We ran ωB97X-D3(BJ) on gaseous MgClBr⁺ (doublet, cation of: bromochloromagnesium) and found that its zero-point energy is 0.059 eV.
When gaseous MoO2I2⁺ (doublet, cation of: diiododioxomolybdenum) is calculated with ωB97X-D3(BJ), the zero-point energy is 0.222 eV, the lowest harmonic wavenumber is 70 cm-1 and the highest harmonic wavenumber is 1130 cm-1.
We ran ωB97X-D3(BJ) on gaseous Mn(CO)4⁺ (quintet, cation of: tetracarbonylmanganese) (remark: a ground state's spin is unsure) and found that its zero-point energy is 0.791 eV.
When gaseous Y(NH2)3⁻ (doublet, anion of: triamidoyttrium) is calculated with ωB97X-D3(BJ), the zero-point energy is 1.900 eV.